DFT results

[PBE] Ti7Nb2 in P-6m2: average volume per atom = 17.4 Å³ per atom
[PBEsol] Al3GaO6 in R3, #146: average volume per atom = 8.8 Å³ per atom
[PBEsol] CsReN2F2 in C2/c, #15, uniaxially strained by -2% along [100]: average volume per atom = 18.5 Å³ per atom
[PBE] Pt2SiGe in Pmc21, #26, (001) biaxial strain, ε = -0.5%: average volume per atom = 16.1 Å³ per atom
[PBE] PbBe3O4 in P-62c, #190: average volume per atom = 10.6 Å³ per atom
[PBEsol] Ga2S2Te in I41md, #109, (001) biaxial strain, ε = +1.6%: average volume per atom = 25.7 Å³ per atom
[PBE] TiTaC2 in P4/mmm, #123: average volume per atom = 10.7 Å³ per atom
[PBEsol] AgGaOS in P3m1, #156: average volume per atom = 16.3 Å³ per atom
[PBEsol] RhCuAl2 in P4/mmm, #123: average volume per atom = 13.0 Å³ per atom
[revPBE] Zn3S2Se in Imm2: average volume per atom = 21.8 Å³ per atom
[PET-OMat-S (machine-learned potential)] PbSi2C3 in P63mc, #186, (11-20) biaxial strain, ε = +3%: average volume per atom = 13.6 Å³ per atom
[PET-OMat-S (machine-learned potential)] Cu2PbPAs in P4mm, #99: average volume per atom = 21.2 Å³ per atom